Computed values

At the MACE-MPA-0 (machine-learned potential) level, the As_P defect (3-fold site) in barium copper phosphide Ba3Cu4P4 [P-3m1] (1 in 12) shows a substitution energy of 0.0 eV.
At the HSE06+D3(BJ) level, Bi substituting for Se (next to 2 Pt and 1 Sn) in SnPtSe4 [C2/m] (1 in 24) shows a substitution energy of 1.1 eV.
According to r2SCAN, the Sc_Y defect in yttrium platinum phosphide YPtP [P-6m2] (1 in 12) has a substitution energy of 0.7 eV.
According to r2SCAN, the S_P defect (site 1 of 2) in AlB3P2As2 [P3m1] (1 in 8) has a substitution energy of 1.6 eV.
According to r2SCAN, the Sn_Bi defect in LuBi2O4At [P4/mmm] (1 in 8) has a substitution energy of 0.5 eV.
According to r2SCAN, the H_O defect in Ca3SiO [Imma] (1 in 6) has a substitution energy of 6.5 eV.
At the PBEsol level, the Ag_Ni defect in Ni4CuIn intermetallic [F-43m] (1 in 16) (remark: not the ground state; doubtful) shows a substitution energy of 1.0 eV.
According to LDA, the Pb_Sb defect in zirconium aluminum antimonide Zr5Al2Sb [Fmmm] (1 in 4) (remark: doubtful: it includes the strain energy of another functional's geometry) has a substitution energy of 1.4 eV.